DFT results

BiVZr₂ (I4/mcm) by r2SCAN → mean atomic volume 22 Å³ per atom